First-principles data

With HSE06 hybrid DFT, we obtain for P on C's site next to interstitial N in 4H-SiC (P63mc) (remark: N_i can rearrange into a lower defect) a pair binding energy (P<sub>C</sub><sup>+</sup> + N<sub>i</sub><sup>+</sup> ⇌ (P<sub>C</sub>–N<sub>i</sub>)<sup>2+</sup>, > 0 is attractive) of -0.65 eV and a pair binding energy (P<sub>C</sub><sup>+</sup> + N<sub>i</sub><sup>-</sup> ⇌ (P<sub>C</sub>–N<sub>i</sub>)<sup>0</sup>, > 0 is attractive) of 0.55 eV.
With r²SCAN+rVV10 with HSE06 band edges, we obtain for Cl at the S position (Cl<sub>S</sub>) in CuKS (Pnma) a zero-phonon line for hole capture in charge state -1 of 1.61 eV, a relaxation energy for hole capture in charge state -1 of 0.59 eV, an emission maximum assuming radiative hole capture by a center of charge -1 of 1.02 eV and a luminescence band width at 300 K for capture of a hole by the defect with charge -1 of 0.42 eV.
Calculations on Co<sub>i</sub> migration in GaN (q = +2, unpaired electrons: 3) with HSE06 hybrid DFT (remark: this method missed its lab check) yield a migration energy within the (0 0 1) plane of 1.30 eV.
Calculations on the H interstitial (H<sub>i</sub>) in perovskite MgKF<sub>3</sub> with r²SCAN with HSE06 band edges yield a luminescence band width at 300 K for capture of a hole by the defect with charge 0 of 1.24 eV.
Calculations on C15 Pt<sub>2</sub>Y (110) (outermost layer a half-occupied layer of Pt, subsurface YPt) with r2SCAN meta-GGA yield a surface energy of 1.52 J m-2.
Calculations on Hf on Ta's site in B-Ta2O5 (C2/c) with r²SCAN with HSE06 band edges yield a number of singly occupied orbitals in the +1 charge state of 0.00, a number of singly occupied orbitals in the 0 charge state of 1 and a number of singly occupied orbitals in the -1 charge state of 0.00.
Calculations on the (100) surface of PrHo3S6 (P21/m) (ending in S over Ho and S, from the bulk band edges) with HSE06 hybrid DFT (remark: 4f levels left out) yield an E<sub>vac</sub> − E<sub>VBM</sub> of 5.79 eV.
With r2SCAN meta-GGA, we obtain for NbLi<sub>2</sub>F<sub>6</sub> (10-11) (P-31m) (outermost layer F, subsurface F and Li) a surface energy of 0.36 J m-2.
With HSE06 hybrid DFT, we obtain for La at the Ba position (La<sub>Ba</sub>) in rock-salt BaS a (+/0) thermodynamic transition level above the valence band edge of 3.08 eV and a (+/0) thermodynamic transition level below the conduction band edge of 0.04 eV.
With r²SCAN+rVV10, we obtain for Mo<sub>3</sub>KTe<sub>3</sub> (10-10) (P6<sub>3</sub>/m) (outermost layer Te, subsurface K, Te and Mo) a work function φ of 3.27 eV.
Calculations on the (130) surface of Mg2Au3Al (Cmmm) (ending in half a plane of Mg2Al over Au) with r2SCAN meta-GGA yield a work function φ of 3.69 eV.
Calculations on the (110) surface of K2PdCl4 (P4/mmm) (ending in half a plane of K over Cl) with r²SCAN+rVV10 yield a surface energy of 0.37 J m-2.